Simulation summary

formula, case, method, remark, thermochemical threshold at 0 K [eV]
dipolar dissociation (DD) channel e⁻ + CFClBr2 → Br⁻ + [CFClBr]⁺ + e⁻ (gas phase), -, ωB97M-V//ωB97X-D3(BJ), not checked against measurements, 7.26
ionizing collision of an electron with a free CH2FCl molecule producing CHFCl + H⁺ + 2e, -, B2GP-PLYP-D3(BJ)//ωB97X-D3(BJ), this method's mean absolute error is over its lab check's limit, 17.68
the gas-phase dissociative electron attachment e⁻ + TiCl4 → TiCl3 + Cl⁻, -, CCSD(T)//ωB97X-D3(BJ), not checked against measurements; some of this molecule's thresholds have a large triples correction, 0.44
fragmentation of an isolated Hf(SiH3)Cl3 molecule into HfCl3⁻ and SiH3 upon electron attachment, -, PBE0-D3(BJ)//ωB97X-D3(BJ), not checked against measurements, 1.42
dissociation of an isolated PtOF molecule into PtF and O⁻ upon capture of a free electron, -, PBE0-D3(BJ)//ωB97X-D3(BJ), not checked against measurements; a ground state's spin is unsure, 3.02
gas-phase dissociative electron attachment e⁻ + Al(C5Me5)Me2 → AlMe2 + C5Me5⁻, -, B2GP-PLYP-D3(BJ)//ωB97X-D3(BJ), not checked against measurements, 1.97
gas-phase ion-pair formation e⁻ + AsMe2(NCO) → AsMe(NCO)⁺ + CH3⁻ + e⁻, -, r2SCAN-D4//ωB97X-D3(BJ), not checked against measurements, 10.62
the gas-phase dissociative ionization e⁻ + WOBr3 → WBr3⁺ + O + 2 e⁻, -, PBE0-D3(BJ)//ωB97X-D3(BJ), not checked against measurements; a ground state's spin is unsure, 14.84
gas-phase dissociative ionization e⁻ + InMeF2 → InMeF⁺ + F + 2 e⁻, -, B2GP-PLYP-D3(BJ)//ωB97X-D3(BJ), not checked against measurements, 11.90
gas-phase dissociative electron attachment e⁻ + pyrrole → C4H4N⁻ (SMILES C1=C[N]C=C1) + H, -, r2SCAN-D4//ωB97X-D3(BJ), not checked against measurements, 1.91
gas-phase dissociative electron attachment e⁻ + ZnMe(NC4H8) → Zn(NC4H8)⁻ + CH3, ligand: pyrrolidino, ωB97M-V//ωB97X-D3(BJ), not checked against measurements, 1.84
electron-impact production of Cl⁺ from gaseous AlCl with neutral Al and 2 free electrons in the final state, -, B2GP-PLYP-D3(BJ)//ωB97X-D3(BJ), not checked against measurements, 18.04
the gas-phase ion-pair formation e⁻ + MoO2HCl → MoO2H⁺ (rearranged) + Cl⁻ + e⁻, -, ωB97M-V//ωB97X-D3(BJ), "not checked against measurements; unsure, as CCSD(T) disagrees", 8.63
the gas-phase dissociative electron attachment e⁻ + EtCHO → CH3CH2CO⁻ + H, parent molecule: propanal, CCSD(T)//ωB97X-D3(BJ), not checked against measurements, 3.36
the gas-phase dissociative electron attachment e⁻ + CoH2Cl → CoHCl + H⁻, -, CCSD(T)//ωB97X-D3(BJ), "not checked against measurements; some of this molecule's thresholds have a large triples correction; a ground state's spin is unsure; a species has a lower, rearranged form", 0.31
ionizing collision of an electron with a free TaFCl2 molecule producing TaCl2 + F⁺ + 2e, -, PBE0-D3(BJ)//ωB97X-D3(BJ), not checked against measurements; a ground state's spin is unsure, 23.67